| compound | space group | method | result |
|---|---|---|---|
| AlGeAsO$_6$ | Pc | r2SCAN+rVV10, averaged at 300 K | mean hole mass 2.89 mₑ |
| Sc2Ga4O9 | P-3c1 | r²SCAN | bulk modulus 216 GPa |
| Lu$_2$Ca$_2$Si$_2$O$_9$ | P2$_1$/c | r²SCAN | net magnetic moment 0.0 μB/atom |
| Nd$_5$NSe$_4$ (101) | C2/m | r²SCAN | work function 2.5 eV |